wurtzite (B4) ZnO with a bare (101̄0) surface, surface Zn atom (bonded to 3 O, and to F of the adsorbate; level with the adsorbate-free surface's top heavy atom) beside reacted ClF3 (split into ClF2 (on O and Zn) and F (on Zn)), at a coverage of 0.75/nm² by PBEsol ΔSCF on r²SCAN+rVV10 geometries (remark: its lab check passed, but had no case like this; its calibration, in a metal, may not carry over; other products may be lower) -> core-level Zn 2p3/2 binding energy (from the vacuum level of the adsorbate-free surface, calibrated to one measured line) 1026.18 eV